First-principles data

formula & space group & theory & result & experiment \\
\hline
plumbic oxide & C2/m & r²SCAN & energy of formation -0.9 eV/atom & PbO2 (P42/mnm): formation enthalpy = -66.1 kcal/mol (298 K) \\
ordered In$_{0.8}$Al$_{0.2}$N & I-4m2 & HSE & computed smallest direct gap 1.065 eV & - \\